Mo(110) bearing 0.5 ML O at threefold hollow sites in a (2×1) arrangement, band of the antisymmetric Mo-O stretch of O bonded to three Mo and Si (the lower in wavenumber of 2 such; one mode per cell) at the reacting site after the step SiMe3(NMe2) → SiMe3* + NMe2*, simulation cell of 1.1 nm²
functional: PBEsol
remark: the product may have lower forms
d_avg of the bonds involved in the stretching mode: 2.233 Å

gaseous Mn(MeCp), name: (methylcyclopentadienyl)manganese
functional: binary-encounter-Bethe (BEB) theory on G0W0 levels//ωB97X-D3(BJ)
remark: not checked against measurements
Maxwell-averaged electron ionisation rate coefficient ⟨σv⟩ at T_e = 2 eV: 1.4e-15 m³/s
Maxwell-averaged electron ionisation rate coefficient ⟨σv⟩ at T_e = 3 eV: 7.3e-15 m³/s
Maxwell-averaged electron ionisation rate coefficient ⟨σv⟩ at T_e = 5 eV: 3.5e-14 m³/s
Maxwell-averaged electron ionisation rate coefficient ⟨σv⟩ at T_e = 10 eV: 1.5e-13 m³/s

the aqueous cleavage of the Sn-O bond of Sn(OH)3-OSn(OH)2CH3 (a cluster model of a tin-oxo resist) by acid hydrolysis with H3O⁺, 3 further explicit waters, etchant at 1 mol/L, hydrolysis
functional: PBE0-D3(BJ)/SMD//B3LYP-D4
remark: this method missed its lab check; the metal has fewer neighbors than in many solids, so may react far more easily than its film; the metal may hold too few waters; ωB97M-V's barriers on metals are below measured ones; forms with a further bridge, which can be much lower, were left out
overall free-energy barrier ΔG‡ (25 °C, largest climb from the reactants or any earlier minimum): 21.8 kJ/mol
log₁₀(k_TST/s⁻¹) per bond (25 °C, [etchant] = 1 M): 9.0

amorphous In-Ga-Zn oxide (In:Ga:Zn = 2:1:3), O atom (bonded to 2 In and 2 Zn; to 1 In and 2 Zn without the defect; 2.90 Å from the defect) at interstitial H (charge -1; as H on metal; nearest metals Zn at 1.7 Å, In at 1.9 Å, Zn at 2.9 Å, Zn at 3.4 Å and Ga at 3.5 Å)
functional: r2SCAN
remark: such values missed their lab check; a learned potential made the glass; usually not the lowest form at this charge; includes a lasting rearrangement of the glass
nuclear quadrupole coupling constant C_Q of ¹⁷O: 1.78 MHz
quadrupolar asymmetry parameter η_Q: 0.22

amorphous-phase In2O3, In atom (bonded to 6 O; 3.81 Å from the defect) at interstitial H (charge +1; as a hydroxyl; nearest metals In at 2.4 Å, In at 2.7 Å, In at 2.7 Å, In at 2.8 Å and In at 2.8 Å)
functional: r2SCAN
remark: such values missed their lab check, which had only other elements; a learned potential made the glass
¹¹⁵In NMR quadrupolar coupling parameter C_Q: 144 MHz
quadrupolar asymmetry parameter η_Q: 0.68

gas-phase formation of BBr2OOH and HBr from BBr3 and H2O2 by protonolysis
functional: PW6B95-D3(BJ)//ωB97X-D3(BJ)
heat of reaction ΔH at 298 K: -59.8 kJ/mol

the reaction Si2Cl6* → 2 SiCl3* on Si-terminated C54-TiSi2(111) precovered with 3.7 N(CH3)2 per nm², 1.36 nm² cell
functional: optB88-vdW//rev-vdW-DF2
remark: the same calculation in rev-vdW-DF2 missed its lab check on clean surfaces' barriers; only an estimate, as no saddle converged
E_TS − E_IS, with the adsorbed reactant as initial state: 1.80 eV
apparent activation barrier, referenced to the gas-phase reactant: 1.11 eV

SiMe3Cl adsorbed on Si(111), with one OH on each top Si atom, adsorbed as the whole molecule, 0.87 per square nanometre
functional: ωB97M-V//r2SCAN+rVV10
remark: not checked against measurements; an idealized termination
E_ad (negative values indicate attraction to the surface): -0.44 eV

alpha-gallium sesquioxide, As(O) defect, q = +5, off-site relaxation to a geometry resembling As_i + neighboring vacancy
functional: r2SCAN
closest As···O contact distance among O atoms adjacent to As or to its site before relaxation: 1.74 Å
d(As–O) for the 2nd closest O neighboring As or its starting site: 1.77 Å
interatomic distance from As to its 3rd nearest O among the neighbours of As and of its original site: 2.07 Å
closest As···Ga contact distance among Ga atoms adjacent to As or to its site before relaxation: 2.83 Å
d(As–Ga) for the 2nd closest Ga neighboring As or its starting site: 2.88 Å
interatomic distance from As to its 3rd nearest Ga among the neighbours of As and of its original site: 2.96 Å

amorphous gallium zinc oxide with an atomic Ga:Zn ratio of 1:5, 78 O atoms, pristine structure from quench run 3
functional: LAK on r2SCAN geometries
remark: such values missed their lab check; a learned potential made the glass
mean absolute ¹⁷O quadrupolar coupling constant C_Q over all sites: 2.77 MHz
magnitude of the ¹⁷O quadrupole coupling constant C_Q averaged over the 16 atoms with 3 metal nearest neighbors: 4.24 MHz
magnitude of the ¹⁷O quadrupole coupling constant C_Q averaged over the 60 atoms with 4 metal nearest neighbors: 2.38 MHz

ZnSe (F-43m) with Br replacing 3.12% of the Se atoms (6.9×10²⁰ cm⁻³), periodic neutral impurities, r2SCAN lattice of the undoped host, spin-orbit coupling neglected
functional: TASK on r2SCAN geometries
remark: the same calculation in HSE06 missed its lab check; the sampled k-points may miss some valleys
optical band gap widening (undoped host, same electron concentration, jellium background): 1.122 eV
optical effective mass m*_opt of the dopant-free host with as many extra electrons and a uniform neutralizing background: 0.409 m_e
unscreened Drude plasma energy with the dopants replaced by jellium at the same free-electron density: 1.52 eV

gaseous HfEt(NMe2)2, name: bis(dimethylamido)(ethyl)hafnium
functional: G0W0@ωB97X-D3(BJ)//ωB97X-D3(BJ)
remark: not checked against measurements
ionization energy of occupied level 7, counted from the highest, degenerate levels grouped: 12.0 eV
ionization energy of occupied level 8, counted from the highest, degenerate levels grouped: 12.4 eV
ionization energy of occupied level 9, counted from the highest, degenerate levels grouped: 12.9 eV
ionization energy of occupied level 10, counted from the highest, degenerate levels grouped: 13.2 eV
ionization energy of occupied level 11, counted from the highest, degenerate levels grouped: 13.8 eV
ionization energy of occupied level 12, counted from the highest, degenerate levels grouped: 14.1 eV

a single Ni adatom at a close-packed step of V(110)
functional: RPBE
remark: the adatom is metastable, as it's lower once it enters or rearranges the surface
E(step foot) − E(terrace): -0.373 eV

GaEt3 adsorbed on amorphous Al2O3 with 7.2 F per nm², adsorbed as the whole molecule, 0.90 per square nanometre
functional: r2SCAN+rVV10
remark: one small patch, and a learned potential made the glass; the surface is metastable, as it has a lower form; a bond of the surface opens
surface distortion energy: 1.37 eV
deformation energy of the adsorbate: 1.49 eV
adsorbate-surface interaction energy relative to the deformed fragments: -3.94 eV
E_ads,nl (nonlocal dispersion part of the adsorption energy): -0.56 eV

loss of one I atom from adsorbed Hf(NH3)I2 to the Hf/N-terminated HfN(100) surface, leaving Hf(NH3)I* and I*
functional: rev-vdW-DF2
stretched Hf-I bond length in the TS geometry (bond breaking): 4.01 Å
ν‡ (magnitude of the imaginary frequency, fixed slab): 58 cm⁻¹
net QTAIM charge on the adsorbate in the transition state: -0.44 e
ZPE difference between transition state and initial state: -0.02 eV

bare amorphous InGaZnO4, In atom (bonded to O of the surface) of adsorbed InCp (with a ligand detached from its metal), coverage 0.86 per nm²
functional: HSE06 ΔSCF on r2SCAN+rVV10 geometries
remark: not checked against measurements; one small patch, and a learned potential made the glass; partly dissociated, with a bond stretched by over 18%
core-level In 3d5/2 binding-energy shift (relative to In bonded to 5 C in gaseous InCp): 0.44 eV

HfSiO4 (I41/amd), Fe on Hf's site, net spin 7 μB at charge +1 and 6 μB at charge 0, in a metastable form at charge 0
functional: HISS
remark: this method missed its lab check
(1+/0) donor level above the valence band: 0.95 eV
(1+/0) donor level below the conduction band: 7.26 eV

amorphous indium gallium oxide with an atomic In:Ga ratio of 3:1, In atom (bonded to 5 O at 2.04 to 2.20 Å), pristine structure from quench run 6
functional: LAK on r2SCAN geometries
remark: such values missed their lab check, which had only other elements; a learned potential made the glass
¹¹⁵In NMR quadrupolar coupling parameter C_Q: 280 MHz

amorphous indium gallium oxide with an atomic In:Ga ratio of 1:2, Ga atom (bonded to 4 O; 3.89 Å from the defect) at interstitial H (charge -1; as a hydroxyl; nearest metals Ga at 2.4 Å, Ga at 2.4 Å, Ga at 2.5 Å, In at 2.6 Å and Ga at 3.1 Å)
functional: LAK on r2SCAN geometries
remark: such values missed their lab check; a learned potential made the glass; metals trap two of the electrons, and in HSE06 such forms are almost never as stable as charge +1; includes a lasting rearrangement of the glass
⁷¹Ga C_Q: -10.9 MHz

bare m-HfO2(-111) surface, surface Hf atom (bonded to 6 O, and to F of the adsorbate; 0.9 Å below the adsorbate-free surface's top heavy atom; one of 3 alike) beside reacted SF4 (split into F3S (on Hf and O) and F (on Hf)), surface coverage 0.76 nm⁻²
functional: r2SCAN ΔSCF on r2SCAN+rVV10 geometries
remark: its lab check passed, but had no case like this; its calibration, in a metal, may not carry over; other products may be lower; less sure for a transition metal in a compound
Hf 4f7/2 core ionization energy (relative to the vacuum level of the surface with no adsorbate, calibrated using one experimental peak): 21.69 eV

clean rutile SnO2(110), ordered monolayer of the phosphonic acid C6H7O3P (R-PO(OH)2 → RPO3H* + H*, R = phenyl, H* on a surface anion), 3.11 molecules per square nanometre, with 2 in the computational cell
functional: r2SCAN+rVV10 on rev-vdW-DF2 geometries
remark: not checked against measurements; sensitive to the slab's thickness; a proton has passed between the heads, so the equation gives their average form
average reaction energy per adsorbate (uncoated surface and gas as reference, negative = favourable): -3.97 eV

4H-SiC (P63mc), Mg on Si's site next to a vacancy of C, 4H polytype, charge -1, Cs symmetry, local vibrational mode: the 3rd highest of 3, mostly of atoms other than the defect's Mg, in a phonon gap
functional: r2SCAN
remark: its lab check passed, but had no case like this
harmonic wavenumber shift Δν̃ of the ²⁶Mg-labelled defect relative to the ²⁴Mg defect: -1.2 cm⁻¹

amorphous indium zinc oxide with an atomic In:Zn ratio of 1:1, O atom (bonded to 2 In and 2 Zn; to 2 In and 1 Zn without the defect; 2.65 Å from the defect) at interstitial H (charge -1; as H on metal; nearest metals In at 1.9 Å, Zn at 2.0 Å, In at 2.2 Å, In at 3.0 Å and In at 3.4 Å)
functional: LAK on r2SCAN geometries
remark: such values missed their lab check; a learned potential made the glass; usually not the lowest form at this charge; includes a lasting rearrangement of the glass
nuclear quadrupole coupling constant C_Q of ¹⁷O: 1.57 MHz

wurtzite GaN with 2.08% Li and 4.17% Hf on the cation sublattice, stress-free, one Ga45Hf2LiN48 SQS, homogeneous ferroelectric reversal along the path through the layered-hexagonal nonpolar reference
functional: HSE06 on r2SCAN+rVV10 geometries
theoretical VBM–CBM gap (at the transition state): 2.62 eV

α-quartz GeO2 (P3121), Hf on Ge's site next to a vacancy of O, charge +2
functional: r2SCAN
Bader charge of one O atom 3.6 Å from the defect center: -1.25 e
Bader charge of one O atom 3.7 Å from the defect center: -1.25 e
Bader charge of one Ge atom 3.9 Å from the defect center: 2.47 e
Bader charge of one O atom 4.5 Å from the defect center: -1.31 e
Bader charge of one Ge atom 4.7 Å from the defect center: 2.47 e
Bader charge of one O atom 4.8 Å from the defect center: -1.28 e

gaseous Ta(NH2), name: amidotantalum
functional: G0W0@ωB97X-D3(BJ)//ωB97X-D3(BJ)
remark: not checked against measurements
ionization energy of occupied level 1, counted from the highest, degenerate levels grouped: 6.6 eV
ionization energy of occupied level 2, counted from the highest, degenerate levels grouped: 6.9 eV
ionization energy of occupied level 3, counted from the highest, degenerate levels grouped: 7.2 eV
ionization energy of occupied level 4, counted from the highest, degenerate levels grouped: 7.5 eV
ionization energy of occupied level 5, counted from the highest, degenerate levels grouped: 10.4 eV
ionization energy of occupied level 6, counted from the highest, degenerate levels grouped: 13.8 eV

amorphous indium zinc oxide with an atomic In:Zn ratio of 5:1, O atom (bonded to 1 In and 2 Zn; 3.92 Å from the defect) at an O vacancy holding two H (charge +2; as one H on metal and a hydroxyl; the missing O was bonded to 3 In; nearest metals In at 1.9 Å, In at 2.2 Å, In at 2.7 Å, In at 3.1 Å and In at 3.3 Å)
functional: HSE06 on r2SCAN geometries
remark: such values missed their lab check; a learned potential made the glass
nuclear quadrupole coupling constant C_Q of ¹⁷O: 4.30 MHz

reaction 3 Pt(s) + Al(CH3)3(g) → Pt3Al(s) + 3/4 C(s) + 9/4 CH4(g)
functional: rev-vdW-DF2
remark: this method missed its lab check, putting depositions too far uphill
ΔE_el for the reaction: -4.06 eV
reaction Gibbs energy at 200 °C with all gaseous species at partial pressures of 1 bar: -4.38 eV
reaction Gibbs energy at 300 °C with all gaseous species at partial pressures of 1 bar: -4.45 eV
reaction Gibbs energy at 400 °C with all gaseous species at partial pressures of 1 bar: -4.52 eV

cleavage of hydrogen from surface-bound CH2CHCHC, with CHCHCHC and H both staying adsorbed, on Ni2Al3(10-11) terminated by aluminum
functional: harmonic transition-state theory on optB88-vdW//rev-vdW-DF2
remark: the same calculation in rev-vdW-DF2 missed its lab check on barriers
log10 k_f(200 °C) in s⁻¹: 4.7
log10 k_f(300 °C) in s⁻¹: 6.2
log10 k_f(400 °C) in s⁻¹: 7.2
log10 of the reverse reaction rate per site in s⁻¹ at unit coverages and 300 °C: 5.3

reaction Ru(C6H6)(tmm)* → Ru(C6H6)* + tmm* on Ru(0001) precovered with 10.1 H per nm², 1.59 nm² cell, tmm: trimethylenemethane
functional: harmonic transition-state theory on optB88-vdW//rev-vdW-DF2
remark: the same calculation in rev-vdW-DF2 missed its lab check on clean surfaces' barriers; the barrier may be too high, as the path starts above the reactants' lowest state; the search may have missed a lower arrangement of the layer; the path may rise further; only an estimate, as no saddle converged; may be too fast, as any rise to the separated fragments isn't counted
log10 k_f(200 °C) in s⁻¹: 5.5
log10 k_f(300 °C) in s⁻¹: 6.8
log10 k_f(400 °C) in s⁻¹: 7.7

elementary step SiH3CH3* → SiH2CH3* + H* on NiSi2(111) (Si termination) with PF3 pre-adsorbed at 1.7 per nm², A = 1.15 nm²
functional: RPBE//rev-vdW-DF2
remark: the reactant is unbound in this method, so this means little
E_TS − E_IS, with the adsorbed reactant as initial state: 1.10 eV

dissociation of adsorbed Si3H8 into SiH3SiH2SiH2* and H* on the Co/Si-terminated (100) surface of CoSi at an EtCp precoverage of 1.9 nm⁻², A = 1.56 nm²
functional: harmonic transition-state theory on r2SCAN+rVV10//rev-vdW-DF2
remark: the same calculation in rev-vdW-DF2 missed its lab check on clean surfaces' barriers; the barrier may be too low, as DFT didn't follow the whole path; the slab's lower magnetic state isn't used
log10 of the reverse reaction rate per site in s⁻¹ at unit coverages and 300 °C: 2.8
log10(s_r) at 300 °C, with s_r the reactive sticking coefficient without blocking by the layer: 0.0